harmonic free energies on optB88-vdW//rev-vdW-DF2 gives CO adlayer/HfSi(210) (Si-terminated, b < c < a) (1.07 nm² of surface per periodic cell) (remark: not checked against measurements; rough, and ignores reactions) an equilibrium coverage (200 °C, under 10 Pa of CO) of 5.6 per nm², an equilibrium coverage (300 °C, under 10 Pa of CO) of 5.6 per nm² and an equilibrium coverage (400 °C, under 10 Pa of CO) of 0.0 per nm².
r2SCAN predicts that interstitial C in GaAl7N8 [Cm] (an ordered alloy) (remark: this charge state isn't settled) has a Bader charge of the C atom (defect charge 0) of -0.35 e.
r²SCAN+rVV10 gives a short-circuited metal-ferroelectric-metal capacitor with (001)-oriented Pca21 Hf0.5Zr0.5O2 and RuAl(110) electrodes (8 cation planes thick, ordered alloy, CsCl-type RuAl strained to fit the film, abrupt single-domain model, polarization counted from cubic fluorite, polarized from bottom to top, with one O moved from the film's outermost layer into the electrode at the top interface, one per 79 Å², neutral cell, planes counted from the interface that the polarization points away from) (remark: not checked against measurements) a density of states at the Fermi level in cation plane 1 of 0.072 per eV per cation, a density of states at the Fermi level in cation plane 2 of 0.0035 per eV per cation, a density of states at the Fermi level in cation plane 3 of 0.00028 per eV per cation, a density of states at the Fermi level in cation plane 4 of 2.2e-05 per eV per cation, a density of states at the Fermi level in cation plane 5 of 3.3e-05 per eV per cation and a density of states at the Fermi level in cation plane 6 of 0.00046 per eV per cation.
r²SCAN ΔSCF predicts that an O atom (of a hydroxyl; neighbours Zn at 1.97 Å (which has 4 O), In at 2.14 Å (5 O); H at 0.970 Å; 0.97 Å from the defect) at interstitial H (charge +1; as a hydroxyl; nearest metals Zn at 2.5 Å, Zn at 2.5 Å, In at 2.7 Å, Ga at 2.9 Å and Zn at 3.0 Å) in amorphous In-Ga-Zn oxide (In:Ga:Zn = 1:3:6) (remark: a learned potential made the glass; the structure isn't a minimum in HSE06; without the cell's charged background, about 0.2 eV higher per unit of positive charge) has a core-level O 1s binding-energy shift (relative to its element's mean in the defect-free film) of 1.22 eV.
rev-vdW-DF2 gives SiH3N(CH3)2 adsorbed on Ni/Si-terminated NiSi(111) precovered with 1.7 CH2CHCH2 per nm² (1.16 nm² cell) (remark: this method missed its lab check on clean surfaces; an adsorbed state may be short-lived) an adsorption energy (negative if bound) of -0.92 eV.
ωB97M(2) with measured sublimation enthalpies and rev-vdW-DF2's formation energy of the solid predicts that the reaction Ru(acac)3(g) + 2 SiH3Cl(g) → RuSi(s) + 3 CH3CHO(g) + 2 CH3CCH(g) + SiCl2(g) + 3 CO(g) + 7/2 H2(g) (acac: acetylacetonate) (remark: the same calculation in ωB97M-V missed its lab check) has a reaction enthalpy at 298 K of 6.55 eV.
r²SCAN+rVV10 predicts that Hf0.5Zr0.5O2, tetragonal, S.G. P42/nmc, 6.25% of cation sites occupied by Si (in-plane cell vectors of the polar phase's (001) plane scaled by -1% biaxial strain, own orientation of lowest energy, one special quasi-random Hf15Zr15Si2O64 cell) (remark: not checked against measurements; the tetragonal cell is distorted, and is tetragonal only on average) has a mean optical permittivity of 4.78.
PBEsol at r²SCAN's lattice predicts that O at an interstitial site complexed with a C substitutional on N in β-trisilicon tetranitride (charge +2, C1 symmetry, local vibrational mode: the highest of 2, shared by the defect's O and C) has a harmonic wavenumber of 1201 cm-1.
ωB97M-V//ωB97X-D3(BJ) predicts that the gas-phase dissociation TiCl3(acac) → TiCl2(acac) + Cl (acac: acetylacetonato) (remark: not checked against measurements) has a bond dissociation energy at 0 K of 2.86 eV.
PBEsol gives a 6-atom Au cluster on the bare GaAs(110) surface (lowest-energy isomer identified, without surface reaction) (remark: the same calculation in r2SCAN+rVV10 missed its lab check; the flat form isn't level) a binding energy per atom against isolated adatoms (positive if bound) of 0.65 eV, an energy per atom relative to the bulk metal of 0.58 eV, a binding energy per atom against free atoms (positive if bound) of 3.16 eV, an energy to split into adsorbed clusters of 4 and 2 atoms of 0.58 eV and an energy to split into adsorbed clusters of 3 and 3 atoms of 0.23 eV.
r²SCAN-D4/SMD//B3LYP-D4 gives the aqueous GeH2(SiH3)-OH + HF2⁻ reaction (Ge–O cleavage, SiGe cluster model) (3 extra explicit H2O, [etchant] = 1 M, associative pathway) (remark: this method missed its lab check; no saddle was found, so a constrained structure stands in for it) a Gibbs energy of the first transition state relative to the separated reactants (Ge-F forms, 25 °C) of 46.1 kJ/mol and a Gibbs energy of the third transition state relative to the separated reactants (Ge-O breaks, 25 °C) of 26.8 kJ/mol.
rev-vdW-DF2 predicts that an adsorbate layer of NO on Mo3Si(110) with Si termination (1.35 nm² of surface per periodic cell) has a work function (0.7 per nm²) of 4.92 eV, a mean Bader charge per adsorbate (0.7 per nm²) of -0.48 e, a work function (3.0 per nm²) of 5.34 eV, a mean Bader charge per adsorbate (3.0 per nm²) of -0.45 e, a work function (5.9 per nm²) of 5.60 eV and a mean Bader charge per adsorbate (5.9 per nm²) of -0.44 e.
r²SCAN+rVV10 + spin-orbit coupling gives In-for-W substitution in a freestanding 2H-phase WSe2 monolayer (remark: such values missed their lab check) a transition level above valence band (-1/-2) of 1.64 eV, a transition level below conduction band (-1/-2) of -0.23 eV and a transition level relative to the vacuum level (-1/-2) of -3.45 eV.
transition-state theory on rev-vdW-DF2//r²SCAN+rVV10 gives the reaction MoOCl4 → MoOCl3* + Cl* on bare W(110) (1.13 nm² cell, gas at 10 Pa) (remark: this method missed its lab check on sticking probabilities; an upper limit; no saddle was found) a log10 of the reaction probability per collision (250 °C) of 0.0.
harmonic transition-state theory on RPBE//rev-vdW-DF2 predicts that the reaction CuH* → Cu* + H* on Al-terminated θ-CuAl2(001) (remark: the surface itself rearranges) has a log10 of the forward rate constant in s⁻¹ (200 °C) of 8.3, a log10 of the forward rate constant in s⁻¹ (300 °C) of 9.1 and a log10 of the forward rate constant in s⁻¹ (400 °C) of 9.8.
r²SCAN+rVV10 gives a surface Si atom (bonded to O and 2 Si, and to C of the adsorbate; 1.4 Å below the adsorbate-free surface's top heavy atom) beside reacted CO (inserted into a surface Si-Si bond) on OH- and H-passivated Si(100)-2×1 (one of each per dimer, OH lining one side of the row and H the other) (θ = 0.85 nm⁻²) (remark: other products may be lower) a bond length Si-O of 1.65 Å, a shortest bond length Si-Si of 2.35 Å, a longest bond length Si-Si of 2.36 Å and a bond length Si-C (to the adsorbate) of 1.95 Å.
r²SCAN+rVV10 gives Pca2_1 Hf0.5Zr0.5O2:(La,Ce) with 6.25% La and 3.12% Ce on the cation sublattice and 1.56% charge-compensating V_O on the O sublattice (0 GPa, Zr15Hf14La2CeO63 quasirandom supercell, single configuration) a density of 7.976 g/cm³ and an effective polar phonon frequency of 289 cm-1.
PBEsol predicts that anatase-type TiO2 with Si occupying 1 of the Ti sites in 16 formula units (stress σ = 0) (remark: the same calculation in r2SCAN+rVV10 missed its lab check; these methods wrongly put other TiO2 phases below rutile) has an energy relative to the rutile phase of -51.5 meV per formula unit.
optB88-vdW//rev-vdW-DF2 gives the surface reaction Si3H8* + Cl* → SiH3SiH2SiH2* + HCl* on the Si-terminated NiSi2(111) surface (remark: the same calculation in rev-vdW-DF2 missed its lab check) an activation barrier from the separately adsorbed reactants of 1.56 eV.
rev-vdW-DF2//r²SCAN+rVV10 gives the reaction imidazole → C3H3N2* + H* (by C-H scission) on bare Cu(111) (0.88 nm² cell) (remark: r2SCAN+rVV10 missed its lab check on barriers) an activation barrier (from the adsorbed state) of 1.19 eV and a transition-state energy (relative to the separated reactants) of 0.36 eV.
HSE06 predicts that an O atom (bonded to 2 Hf at 2.03 to 2.34 Å and 1 Zr at 2.19 Å; 2.9 Å into the orthorhombic Hf0.5Zr0.5O2 from the interface) in a stack of amorphous SiO2 with an orthorhombic Hf0.5Zr0.5O2(100) overlayer (remark: one small model of the interface; the alloy is an ordered stand-in) has an intrinsic-atomic-orbital (IAO) charge of O (ground state) of -0.83 e.
r²SCAN+rVV10 gives the reaction Si-O + HCl → Si-Cl + H-O of one molecule with one Si-O bond in amorphous fluorinated silicon oxide (SiOF) with 7 at.% fluorine (simulation cell Si36F8O68) (attack at the Si of one SiO3F1 unit, 1.6 Å bond taken as typical, leaving O shared by 2 Si with a bridging angle of 136°) (remark: barely checked against measurements; the glass is a bond-switching model; probably about 0.2 eV too low, to judge by coupled cluster on molecules; the highest of 2 saddles) a transition-state energy (relative to the free gas and the empty glass) of 1.60 eV and an activation barrier (from the molecule's lowest state beside the bond) of 0.79 eV.
DD-PBE0 gives amorphous indium gallium oxide (1:1 In:Ga) with one O replaced by F (O site originally coordinated by three Ga atoms at 1.85, 1.88 and 2.04 Å) (remark: a learned potential made the glass; not checked against measurements; one site in one model; includes a lasting rearrangement of the glass) a reaction energy of filling the O vacancy (negative if favourable) (from ½F2, charge 0 when empty and +1 when filled, Fermi level at the conduction band minimum) of -4.40 eV and a reaction energy of filling the O vacancy (negative if favourable) (from ½F2, charge +2 when empty and +1 when filled, Fermi level at the conduction band minimum) of -4.97 eV.
PBE0-D3(BJ)//ωB97X-D3(BJ) predicts that the gas-phase ion-pair formation e⁻ + InMe2(NEtMe) → InMe2⁻ + NEtMe⁺ (rearranged) + e⁻ (remark: not checked against measurements) has a thermochemical threshold energy at 0 K of 6.63 eV.
RPBE ΔSCF on r²SCAN+rVV10 geometries gives a C atom (in CH3Zn; bonded to 3 H and Zn) of reacted ZnMe2 (split into CH3Zn (on Ir) and CH3 (on Ir)) on clean (111) surface of iridium (θ = 0.98 nm⁻²) (remark: not checked against measurements; other products may be lower; a charge-transfer final state, so the main line may lie higher) a core-level C 1s binding-energy shift (relative to C bonded to 3 H and Zn in gaseous ZnMe2, after adding the adsorbate-free surface's work function) of -1.45 eV.
r²SCAN on r²SCAN+rVV10 geometries predicts that an O atom (in C8H10O2Ru; bonded to C, and to 2 Mo of the surface; one of 2 alike) of the adsorbed product of the step Ru(dmbd)(CO)3 → Ru(dmbd)(CO)2* + CO* (dmbd = 2,3-dimethylbutadiene) on clean (110) surface of molybdenum (θ = 0.89 nm⁻²) (remark: the product may have lower forms) has a Bader charge of O (ground state) of -1.17 e, a Bader charge of O (with the core hole, counting its charge) of -0.77 e, an adsorbate's gain of Bader electrons with the core hole (which overstates the charge transfer) of 0.80 and a range of the initial-state O 1s shifts over the like atoms (highest less lowest) of 0.06 eV.
r²SCAN-D4//ωB97X-D3(BJ) predicts that the gas-phase dissociative ionization e⁻ + Ru(CO)4(NMe3) → Ru(CO)3(NMe3) + CO⁺ + 2 e⁻ (remark: not checked against measurements) has a thermochemical threshold energy at 0 K of 15.18 eV.
ωB97M-V//ωB97X-D3(BJ) gives the dissociation of SiH(OSiH3)⁺ into SiH⁺ and SiH3O in the gas phase (remark: not checked against measurements) a dissociation energy at 0 K of 4.66 eV.
r²SCAN-D4//ωB97X-D3(BJ) predicts that the gas-phase dissociative electron attachment e⁻ + AlCl(NHtBu) → Al(NHtBu) + Cl⁻ (remark: not checked against measurements) has a thermochemical threshold energy at 0 K of 0.10 eV.
rev-vdW-DF2 gives MeSH adsorbed on bare RuAl(110) (adsorbed without dissociation, 1.00/nm²) (remark: the same calculation in r2SCAN+rVV10 missed its lab check; at best metastable, as a reacted form is lower in r2SCAN+rVV10) an adsorption energy (negative if bound) of -1.54 eV.
r2SCAN predicts that P at an interstitial site in nickel monoaluminide (NiAl) [#221] (another low-lying interstitial site, phosphorus adjacent to 4 nickel and 2 aluminum atoms, 1.41 Å from the nearest nickel position in the perfect crystal) has a shortest P-Ni distance of 2.03 Å and a shortest P-Al distance of 2.16 Å.
r²SCAN+rVV10 predicts that polar Pca2₁ HfO2 containing In on 6.25% of cation sites together with compensating O-site vacancies on 1.56% of O sites ((001) film, equibiaxial strain +2%, one SQS realization, cell contents Hf30In2O63) has a mean Bader charge of In of 1.99 e, a mean Bader charge of Hf of 2.73 e and a mean Bader charge of O of -1.36 e.